Relaxed structures from a DFT study of a C vacancy near the interface of nitrided SiO2 on the polar faces of 4H-SiC

They can include metastable forms and reference structures, such as a clean host or a free molecule. Learned potentials proposed many of the starting structures, and made any amorphous part.

A periodic cell (C82H3N13O62Si122, charge +2), relaxed in r2SCAN:
282
Lattice="11.0972 0 0 -0.4268 11.089 0 -0.4669 -0.38 26.8402" pbc="T T T"
C 7.988 0.702 0.542
C 2.03 2.063 0.714
C 3.286 7.291 0.685
C 0.21 7.951 0.677
C 10.129 2.946 0.803
C 6.345 6.515 0.752
N 5.008 1.379 0.926
C 1.223 5.059 0.862
N 8.376 8.782 0.9
N 5.408 9.569 0.866
N 2.452 10.254 0.944
N 10.543 10.974 0.9
N 7.099 3.609 0.984
N 4.206 4.288 0.993
N 9.252 5.825 1.017
Si 7.103 10.013 1.242
Si 1.58 0.329 1.349
Si 9.728 1.137 1.296
Si 6.684 1.895 1.338
Si 5.026 7.857 1.257
Si 1.997 8.555 1.32
Si 10.054 9.291 1.286
Si 4.139 10.759 1.349
Si 3.759 2.586 1.353
Si 0.77 3.333 1.415
Si 8.777 4.14 1.41
Si 5.851 4.78 1.42
Si 2.949 5.523 1.419
Si 8.053 7.076 1.381
Si -0.147 6.254 1.451
C 1.58 0.38 3.247
C 9.686 1.135 3.212
C 6.712 1.855 3.241
C 4.996 7.775 3.19
C 1.995 8.5 3.226
C 10.129 9.241 3.208
C 7.131 10.029 3.183
C 4.144 10.734 3.245
C 3.717 2.592 3.259
C 0.75 3.336 3.291
C 8.836 4.089 3.321
C 5.862 4.828 3.33
C 2.888 5.566 3.294
C -0.113 6.29 3.313
C 7.985 7.06 3.299
Si 7.564 5.332 3.837
Si 6.692 8.307 3.843
Si 8.84 10.488 3.837
Si 6.275 0.137 3.87
Si 3.288 0.868 3.885
Si 0.304 1.605 3.877
Si 8.406 2.34 3.876
Si 5.426 3.076 3.888
Si 2.458 3.83 3.905
Si 10.565 4.566 3.908
Si 4.58 6.075 3.892
Si 1.599 6.793 3.9
Si 9.707 7.544 3.891
Si 3.71 9.01 3.855
Si 0.727 9.741 3.867
C 8.836 10.481 5.749
C 6.277 0.134 5.777
C 3.295 0.874 5.783
C 0.302 1.608 5.773
C 8.401 2.353 5.774
C 5.446 3.091 5.782
C 2.45 3.838 5.793
C 10.546 4.582 5.791
C 4.597 6.072 5.784
C 1.594 6.793 5.794
C 9.693 7.527 5.783
C 6.689 8.272 5.758
C 3.714 9.004 5.768
C 0.729 9.734 5.769
Si 1.586 0.369 6.401
Si 9.706 1.101 6.4
Si 6.706 1.845 6.43
Si 3.713 2.592 6.419
Si 0.747 3.323 6.414
Si 8.916 4.003 6.437
Si 2.865 5.56 6.424
Si -0.112 6.309 6.423
Si 8.007 7.165 6.45
Si 4.986 7.796 6.431
Si 2.012 8.517 6.426
Si 10.127 9.274 6.418
Si 7.135 10.013 6.414
Si 4.14 10.728 6.417
Si 5.74 4.79 6.461
C 1.586 0.367 8.277
C 9.69 1.106 8.27
C 6.707 1.861 8.306
C 3.736 2.605 8.288
C 0.738 3.341 8.284
C 8.814 4.105 8.267
C 5.866 4.827 8.301
C 2.882 5.565 8.293
C -0.128 6.312 8.287
C 7.978 7.029 8.297
C 4.993 7.781 8.309
C 2.008 8.514 8.319
C 10.121 9.261 8.302
C 7.128 9.995 8.297
C 4.141 10.728 8.308
Si -0.11 -0.103 8.945
Si 7.989 0.629 8.947
Si 2.035 2.077 8.898
Si 10.108 2.83 8.872
Si 1.167 5.098 8.902
Si 9.283 5.811 8.946
Si 8.419 8.791 8.948
Si 4.996 1.363 8.951
Si 7.129 3.581 8.95
Si 4.129 4.323 8.96
Si 6.264 6.558 8.957
Si 3.286 7.285 8.969
Si 0.299 8.027 8.964
Si 5.418 9.501 8.958
Si 2.432 10.238 8.965
C 10.085 2.844 10.712
C -0.108 -0.093 10.841
C 7.99 0.635 10.832
C 4.994 1.369 10.835
C 2.046 2.073 10.751
C 7.141 3.601 10.828
C 1.168 5.111 10.754
C 9.273 5.805 10.832
C 6.278 6.547 10.837
C 8.416 8.779 10.83
C 5.415 9.488 10.848
C 4.153 4.332 10.854
C 3.282 7.274 10.865
C 0.282 8.021 10.861
C 2.425 10.234 10.867
Si 0.736 3.34 11.164
Si 9.71 1.146 11.449
Si 1.592 0.398 11.519
Si 6.7 1.874 11.456
Si 3.706 2.602 11.476
Si 8.867 4.069 11.454
Si 5.868 4.825 11.493
Si 2.847 5.547 11.505
Si -0.117 6.281 11.505
Si 7.992 7.05 11.451
Si 4.987 7.756 11.508
Si 1.987 8.501 11.502
Si 10.123 9.284 11.49
Si 7.119 10.002 11.468
Si 4.141 10.729 11.477
C 0.732 3.332 12.884
C 9.727 1.176 13.338
C 6.686 1.889 13.316
C 8 7.062 13.305
C 7.113 10.012 13.347
C 3.69 2.616 13.376
C 8.902 4.055 13.362
C 5.906 4.836 13.396
C 2.827 5.507 13.431
C -0.126 6.257 13.448
C 4.971 7.726 13.419
C 1.97 8.49 13.376
C 10.114 9.317 13.389
C 4.14 10.717 13.359
C 1.594 0.421 13.498
Si 0.36 1.842 13.912
Si 8.407 2.362 13.94
Si 2.214 3.74 13.902
Si -0.372 4.388 13.918
Si 7.664 5.336 13.938
Si 3.685 8.988 13.942
Si 6.258 0.165 13.963
Si 3.337 0.892 14.021
Si 5.425 3.132 14.006
Si 9.678 7.589 13.973
Si 6.701 8.268 13.985
Si 8.806 10.558 13.958
Si 4.554 5.967 14.069
Si 1.57 6.739 14.098
Si 0.721 9.747 14.086
C 0.737 3.303 15.206
O 7.956 5.461 15.546
H 6.712 8.26 15.464
O 3.643 0.976 15.639
O 8.394 2.196 15.574
O 3.489 8.949 15.56
O 8.558 10.745 15.587
N 6.306 0.416 15.7
O 4.555 5.684 15.702
N 9.502 7.787 15.677
N 5.38 3.11 15.759
N 0.74 9.433 15.825
N 1.64 6.802 15.867
Si 7.928 0.76 16.214
Si 5.061 1.472 16.312
H 0.724 3.277 16.294
Si 2.139 8.444 16.312
Si 8.991 6.328 16.447
Si 5.017 4.503 16.75
O 10.366 5.452 16.691
Si -0.621 8.787 16.714
Si 0.617 6.259 17.188
O 6.134 5.18 17.717
O 0.034 7.689 17.726
O 7.921 0.873 17.789
O 3.918 3.937 17.838
O 8.231 6.779 17.767
O 2.601 8.421 17.833
O 9.763 9.703 17.835
O 4.911 1.526 17.924
Si 6.88 6.356 18.539
O 1.166 5.658 18.608
O 5.96 7.68 18.698
O 0.281 0.66 18.844
Si 3.998 2.599 18.768
O 2.519 1.995 18.979
Si 10.013 10.477 19.232
Si 7.623 0.385 19.295
O 6.027 10.345 19.335
Si 2.473 8.858 19.372
O 2.075 10.424 19.372
Si 1.727 0.744 19.581
O 9.003 -0.247 19.806
Si 5.538 8.84 19.751
O 7.442 5.813 19.946
Si 0.691 6.376 20.029
O 3.949 8.779 20.011
O 10.151 6.216 20.123
O 1.435 7.837 20.099
O 7.415 1.735 20.156
O 4.633 2.823 20.228
O -0.374 9.804 20.566
Si 8.814 5.521 20.756
O 8.936 3.895 20.875
O 1.43 0.856 21.185
O 6.233 8.446 21.152
Si 7.928 2.713 21.352
O 1.209 5.646 21.389
Si 5.137 2.621 21.745
Si 0.216 10.665 21.832
O 6.557 3.383 21.925
O 5.431 1.073 22.154
O 8.582 6.14 22.226
O 7.588 10.433 22.173
O 8.664 1.842 22.513
Si 6.603 9.207 22.509
O 10.534 0.035 22.784
O 3.996 3.125 22.764
O 1.264 9.892 22.806
Si 8.981 0.329 22.997
Si 1.31 5.781 22.988
O 5.305 9.805 23.262
O 2.374 6.914 23.442
Si 5.274 0.236 23.527
Si 7.731 6.617 23.487
O 7.335 8.169 23.466
O 1.835 4.375 23.564
O 6.397 5.712 23.67
O -0.08 6.138 23.729
O 3.716 0.225 23.885
Si 3.192 3.665 24.04
Si 2.036 10.35 24.157
O 8.637 0.023 24.577
O 6.134 0.869 24.779
O 4.202 4.68 24.804
Si 5.302 5.857 24.832
O 8.636 6.533 24.811
O 4.597 7.318 24.757
Si 2.996 7.523 24.79
O 2.57 9.055 24.947
O 1.507 0.125 25.137
O 2.655 2.541 25.083
Si 10.131 6.059 25.072
O -0.056 2.158 25.218
O 8.26 2.382 25.363
Si 7.599 0.872 25.488
O 9.991 4.48 25.475
Si 1.428 1.651 25.665
Si 9.732 2.921 25.805
O 2.506 6.698 26.121
O -0.289 7.148 26.118
O 6.15 5.833 26.216
H 0.801 4.687 26.611

A periodic cell (C82H3N13O62Si122, charge -1, net moment 1 μB), relaxed in r2SCAN:
282
Lattice="11.0972 0 0 -0.4268 11.089 0 -0.4669 -0.38 26.8402" pbc="T T T"
C 7.999 0.709 0.542
C 2.044 2.064 0.716
C 3.308 7.289 0.706
C 0.229 7.953 0.686
C 10.152 2.94 0.783
C 6.363 6.518 0.762
N 5.017 1.376 0.924
C 1.242 5.062 0.871
N 8.398 8.805 0.856
N 5.421 9.565 0.868
N 2.464 10.251 0.944
N 10.563 10.981 0.888
N 7.113 3.607 0.962
N 4.221 4.287 0.986
N 9.279 5.828 0.983
Si 9.746 1.143 1.308
Si 5.05 7.85 1.294
Si 2.013 8.552 1.341
Si 10.065 9.3 1.289
Si 7.123 10.011 1.252
Si 1.592 0.329 1.367
Si 6.693 1.907 1.357
Si 3.776 2.591 1.374
Si 0.778 3.339 1.433
Si 8.795 4.142 1.421
Si 2.973 5.514 1.447
Si 8.079 7.086 1.387
Si 4.154 10.758 1.37
Si 5.877 4.778 1.463
Si -0.136 6.253 1.468
C 9.692 1.141 3.208
C 6.718 1.855 3.24
C 8.022 7.088 3.239
C 5.02 7.763 3.206
C 2.011 8.495 3.235
C 10.148 9.255 3.199
C 7.146 10.032 3.179
C 1.589 0.385 3.252
C 3.724 2.591 3.265
C 0.755 3.342 3.298
C 8.861 4.082 3.265
C 5.901 4.822 3.329
C 2.916 5.562 3.313
C -0.097 6.292 3.313
C 4.155 10.728 3.255
Si 8.852 10.495 3.843
Si 6.291 0.136 3.879
Si 3.297 0.867 3.899
Si 0.304 1.613 3.887
Si 8.411 2.366 3.889
Si 5.439 3.085 3.917
Si 2.462 3.828 3.923
Si 10.541 4.569 3.934
Si 7.64 5.365 3.95
Si 4.636 6.043 3.933
Si 1.615 6.78 3.916
Si 9.72 7.557 3.895
Si 6.731 8.294 3.851
Si 3.733 8.993 3.871
Si 0.739 9.743 3.875
C 6.279 0.1 5.781
C 3.28 0.848 5.792
C 0.287 1.616 5.778
C 8.372 2.371 5.771
C 5.38 3.016 5.794
C 2.418 3.828 5.806
C 10.438 4.598 5.801
C 4.699 5.996 5.819
C 1.623 6.769 5.806
C 9.745 7.577 5.776
C 6.731 8.249 5.759
C 3.734 8.968 5.778
C 0.743 9.738 5.773
C 8.842 10.495 5.751
Si 1.572 0.371 6.396
Si 9.665 1.146 6.383
Si 6.693 1.829 6.408
Si 3.694 2.578 6.416
Si 0.664 3.362 6.403
Si 8.488 4.23 6.383
Si 2.93 5.534 6.421
Si -0.128 6.296 6.4
Si 8.056 6.992 6.372
Si 5.04 7.741 6.417
Si 2.02 8.499 6.418
Si 10.129 9.276 6.405
Si 7.146 9.973 6.399
Si 4.143 10.705 6.409
Si 5.994 4.655 6.505
C 1.571 0.364 8.281
C 9.672 1.115 8.27
C 6.692 1.856 8.311
C 3.711 2.595 8.3
C 0.711 3.344 8.288
C 8.784 4.108 8.288
C 2.874 5.555 8.303
C -0.143 6.311 8.286
C 7.979 7.044 8.314
C 4.997 7.765 8.314
C 2.004 8.506 8.322
C 10.114 9.265 8.305
C 7.123 9.989 8.299
C 4.133 10.717 8.312
C 5.815 4.796 8.384
Si 10.058 2.861 8.845
Si -0.133 -0.098 8.927
Si 7.973 0.628 8.928
Si 4.984 1.361 8.938
Si 2.011 2.081 8.884
Si 1.15 5.099 8.884
Si 9.252 5.803 8.93
Si 6.272 6.53 8.945
Si 0.284 8.021 8.944
Si 8.405 8.766 8.931
Si 5.418 9.486 8.942
Si 2.42 10.232 8.949
Si 7.116 3.587 8.964
Si 4.123 4.317 8.969
Si 3.288 7.272 8.953
C 10.069 2.839 10.712
C -0.122 -0.095 10.84
C 7.976 0.63 10.835
C 4.979 1.363 10.842
C 2.027 2.068 10.753
C 1.153 5.107 10.755
C 9.262 5.802 10.844
C 8.407 8.78 10.838
C 7.125 3.587 10.86
C 4.125 4.321 10.882
C 6.269 6.541 10.851
C 3.272 7.267 10.869
C 0.271 8.019 10.862
C 5.406 9.481 10.85
C 2.413 10.228 10.868
Si 0.714 3.335 11.151
Si 9.696 1.147 11.432
Si 8.853 4.064 11.443
Si 7.983 7.047 11.441
Si 1.576 0.394 11.499
Si 6.687 1.866 11.451
Si 3.687 2.595 11.471
Si 5.851 4.817 11.487
Si 2.831 5.538 11.497
Si -0.133 6.277 11.488
Si 4.98 7.747 11.495
Si 1.976 8.493 11.488
Si 10.108 9.282 11.475
Si 7.112 9.997 11.456
Si 4.13 10.723 11.464
C 0.721 3.329 12.88
C 9.714 1.171 13.34
C 6.672 1.878 13.325
C 7.989 7.058 13.313
C 7.101 10.007 13.35
C 3.676 2.606 13.386
C 8.891 4.05 13.371
C 5.893 4.83 13.409
C 2.813 5.503 13.443
C 4.959 7.721 13.425
C 1.959 8.485 13.381
C 10.104 9.312 13.393
C 4.126 10.709 13.361
C 1.581 0.416 13.501
C -0.137 6.254 13.454
Si 0.346 1.838 13.903
Si 8.396 2.358 13.933
Si 2.201 3.734 13.898
Si -0.386 4.383 13.907
Si 7.652 5.331 13.935
Si 3.676 8.981 13.935
Si 8.796 10.553 13.948
Si 6.245 0.155 13.955
Si 3.323 0.884 14.017
Si 5.411 3.125 13.997
Si 9.668 7.583 13.963
Si 6.69 8.262 13.979
Si 4.542 5.962 14.065
Si 1.557 6.733 14.09
Si 0.709 9.745 14.075
C 0.723 3.3 15.203
H 6.702 8.258 15.462
O 3.629 0.962 15.647
O 8.379 2.189 15.578
O 7.943 5.456 15.555
O 3.483 8.942 15.563
O 8.549 10.735 15.59
N 6.292 0.402 15.705
O 4.544 5.682 15.713
N 9.502 7.779 15.681
N 5.367 3.1 15.765
N 0.732 9.434 15.831
N 1.625 6.8 15.875
Si 7.916 0.749 16.199
Si 5.049 1.46 16.302
H 0.708 3.274 16.293
Si 2.128 8.442 16.301
Si 8.98 6.326 16.441
Si 5.007 4.494 16.74
O 10.349 5.449 16.723
Si -0.625 8.78 16.707
Si 0.605 6.263 17.188
O 6.121 5.168 17.727
O 0.025 7.691 17.74
O 7.916 0.861 17.781
O 3.913 3.933 17.846
O 8.218 6.779 17.766
O 2.589 8.43 17.831
O 9.759 9.696 17.839
O 4.9 1.513 17.922
Si 6.872 6.346 18.533
O 1.161 5.661 18.614
O 5.948 7.669 18.707
O 0.277 0.657 18.84
Si 3.996 2.59 18.762
O 2.511 1.996 18.979
Si 10.009 10.473 19.229
Si 7.619 0.38 19.284
O 6.026 10.336 19.336
Si 2.465 8.858 19.367
O 2.074 10.428 19.384
Si 1.719 0.745 19.581
O 9 -0.246 19.802
Si 5.532 8.834 19.756
O 7.436 5.806 19.943
Si 0.684 6.378 20.032
O 3.942 8.778 20.008
O 7.409 1.732 20.141
O 10.142 6.214 20.122
O 1.428 7.841 20.102
O 4.629 2.803 20.224
O -0.376 9.812 20.567
Si 8.806 5.516 20.757
O 8.93 3.887 20.864
O 1.415 0.868 21.181
O 6.223 8.443 21.156
Si 7.92 2.704 21.345
O 1.198 5.653 21.392
Si 5.131 2.611 21.745
Si 0.213 10.673 21.838
O 6.551 3.382 21.907
O 5.447 1.068 22.154
O 8.577 6.13 22.223
O 7.604 10.414 22.162
O 8.655 1.827 22.494
Si 6.612 9.199 22.516
O 3.984 3.114 22.749
O 10.528 0.04 22.782
O 1.27 9.904 22.797
Si 8.971 0.321 23.009
Si 1.298 5.781 22.999
O 5.322 9.81 23.264
O 2.354 6.918 23.445
Si 5.291 0.24 23.54
O 1.835 4.369 23.543
Si 7.739 6.598 23.503
O 7.346 8.152 23.457
O 6.407 5.693 23.668
O -0.095 6.132 23.725
O 3.727 0.224 23.861
Si 3.188 3.658 24.038
Si 2.047 10.355 24.159
O 8.618 0.003 24.57
O 4.602 7.313 24.672
O 6.15 0.881 24.773
O 4.204 4.678 24.769
Si 5.304 5.856 24.831
O 8.648 6.523 24.814
Si 3.006 7.519 24.792
O 2.588 9.055 24.923
O 1.518 0.127 25.124
O 2.659 2.526 25.061
Si 10.143 6.047 25.101
O -0.036 2.15 25.191
O 8.291 2.365 25.332
O 10.012 4.46 25.442
Si 7.61 0.871 25.521
Si 1.435 1.649 25.687
Si 9.757 2.905 25.816
O 2.554 6.7 26.123
O -0.266 7.148 26.11
O 6.132 5.857 26.207
H 0.829 4.688 26.621

A periodic cell (C82H3N13O62Si122, charge -2), relaxed in r2SCAN:
282
Lattice="11.0972 0 0 -0.4268 11.089 0 -0.4669 -0.38 26.8402" pbc="T T T"
C 7.994 0.706 0.56
C 2.042 2.062 0.727
C 3.3 7.29 0.722
C 0.22 7.948 0.71
C 10.128 2.952 0.839
C 6.35 6.516 0.829
N 5.019 1.38 0.936
C 1.227 5.059 0.878
N 8.381 8.782 0.918
N 5.414 9.563 0.88
N 2.46 10.248 0.946
N 10.556 10.973 0.897
N 7.109 3.621 1.034
N 4.228 4.294 1.031
N 9.254 5.825 1.054
Si 9.742 1.138 1.332
Si 5.04 7.85 1.327
Si 10.05 9.287 1.318
Si 7.115 10.003 1.283
Si 1.586 0.323 1.376
Si 6.692 1.918 1.39
Si 3.779 2.596 1.395
Si 2.003 8.549 1.355
Si 4.152 10.759 1.382
Si 0.773 3.334 1.451
Si 2.96 5.512 1.457
Si -0.157 6.248 1.5
Si 8.051 7.058 1.524
Si 8.771 4.157 1.56
Si 5.886 4.791 1.577
C 9.697 1.116 3.222
C 4.996 7.774 3.222
C 2 8.497 3.245
C 10.146 9.242 3.218
C 7.13 10.043 3.196
C 1.589 0.375 3.257
C 6.717 1.857 3.264
C 3.72 2.58 3.276
C 0.77 3.326 3.305
C 2.88 5.566 3.312
C -0.111 6.285 3.335
C 4.148 10.732 3.263
C 8.847 4.078 3.398
C 5.88 4.83 3.437
C 7.99 7.074 3.369
Si 6.284 0.148 3.891
Si 3.292 0.867 3.903
Si 0.308 1.601 3.891
Si 8.427 2.348 3.906
Si 5.432 3.093 3.932
Si 2.468 3.824 3.926
Si 10.555 4.548 3.941
Si 4.588 6.055 3.938
Si 1.589 6.782 3.923
Si 9.688 7.541 3.92
Si 6.714 8.302 3.876
Si 3.718 9.003 3.878
Si 0.729 9.739 3.882
Si 8.847 10.477 3.852
Si 7.57 5.303 4.66
C 6.27 0.146 5.791
C 3.282 0.86 5.797
C 0.309 1.596 5.784
C 8.432 2.281 5.791
C 5.398 3.046 5.807
C 2.464 3.823 5.808
C 10.611 4.547 5.812
C 4.52 6.08 5.812
C 1.575 6.793 5.81
C 9.726 7.567 5.798
C 6.67 8.339 5.773
C 3.705 9.007 5.783
C 0.736 9.742 5.78
C 8.845 10.46 5.759
Si 8.822 4.081 6.275
Si 5.863 4.826 6.325
Si 7.963 7.03 6.279
Si 1.585 0.363 6.395
Si 9.697 1.085 6.386
Si 6.71 1.862 6.407
Si 3.728 2.584 6.412
Si 0.756 3.327 6.403
Si 2.862 5.564 6.413
Si -0.138 6.297 6.398
Si 4.993 7.783 6.407
Si 2.005 8.51 6.415
Si 10.129 9.252 6.403
Si 7.124 10.008 6.396
Si 4.141 10.728 6.407
C 8.808 4.098 8.222
C 1.583 0.361 8.285
C 9.692 1.097 8.274
C 6.705 1.859 8.307
C 3.726 2.595 8.298
C 0.737 3.33 8.294
C 5.849 4.821 8.281
C 2.868 5.559 8.3
C -0.137 6.304 8.286
C 7.97 7.024 8.256
C 4.989 7.777 8.309
C 2.003 8.508 8.324
C 10.12 9.259 8.306
C 7.125 9.996 8.3
C 4.138 10.724 8.314
Si 10.078 2.847 8.824
Si -0.12 -0.109 8.926
Si 7.986 0.628 8.92
Si 4.997 1.365 8.928
Si 2.031 2.075 8.884
Si 7.127 3.602 8.89
Si 4.149 4.327 8.916
Si 1.156 5.091 8.88
Si 9.25 5.8 8.879
Si 6.275 6.535 8.899
Si 3.287 7.275 8.943
Si 0.286 8.016 8.937
Si 8.405 8.753 8.895
Si 5.42 9.491 8.932
Si 2.428 10.231 8.945
C 10.077 2.839 10.695
C -0.113 -0.099 10.841
C 7.985 0.631 10.828
C 4.989 1.363 10.835
C 2.039 2.065 10.753
C 7.133 3.597 10.812
C 4.142 4.326 10.849
C 1.159 5.104 10.751
C 9.263 5.8 10.811
C 6.272 6.543 10.822
C 8.409 8.773 10.816
C 5.41 9.483 10.845
C 3.275 7.269 10.862
C 0.276 8.016 10.858
C 2.42 10.226 10.869
Si 0.722 3.332 11.137
Si 9.704 1.147 11.418
Si 6.697 1.875 11.424
Si 3.701 2.6 11.45
Si 8.856 4.066 11.41
Si 7.984 7.043 11.413
Si 7.119 9.995 11.437
Si 1.585 0.392 11.493
Si 5.862 4.821 11.454
Si 2.841 5.537 11.475
Si -0.132 6.273 11.467
Si 4.985 7.747 11.475
Si 1.98 8.492 11.48
Si 10.111 9.277 11.459
Si 4.137 10.724 11.454
C 0.726 3.325 12.868
C 9.72 1.172 13.329
C 6.68 1.884 13.306
C 8.895 4.051 13.347
C 7.995 7.057 13.293
C 7.108 10.007 13.337
C 3.684 2.61 13.372
C 5.9 4.832 13.387
C 2.82 5.502 13.428
C -0.136 6.252 13.44
C 4.965 7.721 13.411
C 1.963 8.483 13.377
C 10.108 9.311 13.383
C 4.132 10.71 13.356
C 1.587 0.416 13.499
Si 6.253 0.159 13.936
Si 0.351 1.838 13.893
Si 8.402 2.361 13.914
Si 2.206 3.735 13.882
Si -0.383 4.382 13.888
Si 7.657 5.331 13.912
Si 9.671 7.582 13.947
Si 3.682 8.98 13.925
Si 8.801 10.554 13.934
Si 3.33 0.887 14.005
Si 5.419 3.128 13.978
Si 4.549 5.963 14.045
Si 6.696 8.262 13.96
Si 1.559 6.728 14.076
Si 0.713 9.744 14.064
C 0.725 3.303 15.191
H 6.712 8.254 15.444
O 7.946 5.455 15.537
O 3.636 0.97 15.638
O 8.386 2.196 15.561
O 3.487 8.936 15.557
O 8.555 10.74 15.579
N 6.3 0.41 15.69
O 4.553 5.685 15.697
N 9.504 7.778 15.669
N 5.375 3.106 15.752
N 0.734 9.431 15.824
N 1.621 6.793 15.869
Si 7.923 0.758 16.183
Si 5.058 1.467 16.288
H 0.709 3.281 16.281
Si 2.129 8.435 16.287
Si 8.978 6.326 16.427
Si 5.011 4.497 16.725
O 10.344 5.449 16.725
Si -0.625 8.78 16.697
Si 0.601 6.263 17.186
O 6.119 5.172 17.72
O 0.02 7.692 17.734
O 7.922 0.872 17.767
O 3.917 3.936 17.835
O 8.212 6.783 17.75
O 2.587 8.418 17.821
O 9.761 9.697 17.832
O 4.908 1.52 17.911
Si 6.868 6.354 18.523
O 1.147 5.665 18.621
O 5.942 7.677 18.693
O 0.264 0.667 18.833
Si 3.995 2.59 18.75
O 2.507 1.993 18.951
Si 10.002 10.477 19.222
Si 7.614 0.389 19.266
O 6.017 10.347 19.31
Si 2.457 8.861 19.352
O 2.058 10.428 19.355
Si 1.712 0.749 19.563
Si 5.526 8.846 19.74
O 8.988 -0.249 19.789
O 7.43 5.824 19.937
Si 0.672 6.386 20.039
O 3.935 8.791 19.992
O 7.402 1.737 20.127
O 10.129 6.226 20.132
O 1.421 7.85 20.095
O 4.607 2.797 20.224
O -0.383 9.825 20.565
O 8.916 3.891 20.848
Si 8.792 5.523 20.763
O 6.22 8.463 21.138
O 1.419 0.875 21.165
Si 7.905 2.711 21.335
O 1.184 5.673 21.405
Si 5.117 2.62 21.748
Si 0.206 10.691 21.836
O 6.536 3.399 21.883
O 5.448 1.083 22.16
O 8.55 6.113 22.235
O 7.606 10.416 22.165
O 8.629 1.837 22.49
Si 6.602 9.206 22.509
O 10.518 0.073 22.767
O 3.982 3.128 22.759
O 1.259 9.922 22.796
Si 8.959 0.336 23.017
Si 1.29 5.794 23.017
O 5.309 9.819 23.247
O 7.319 8.145 23.442
Si 5.286 0.249 23.547
O 1.838 4.38 23.54
Si 7.724 6.595 23.523
O 2.342 6.934 23.457
O 6.406 5.68 23.722
O -0.105 6.123 23.746
O 3.719 0.24 23.852
Si 3.183 3.666 24.055
Si 2.038 10.372 24.162
O 8.61 0.013 24.574
O 4.599 7.308 24.683
O 6.147 0.873 24.78
O 4.197 4.677 24.795
O 8.649 6.56 24.819
Si 3.005 7.529 24.806
Si 5.301 5.854 24.889
O 2.594 9.072 24.912
O 1.5 0.146 25.113
O 2.637 2.532 25.063
Si 10.13 6.054 25.128
O -0.063 2.172 25.238
O 8.274 2.365 25.359
Si 7.604 0.869 25.549
O 9.966 4.473 25.469
Si 1.415 1.66 25.709
Si 9.723 2.922 25.876
O 2.544 6.717 26.131
O -0.274 7.149 26.129
O 6.113 5.866 26.267
H 0.803 4.684 26.628
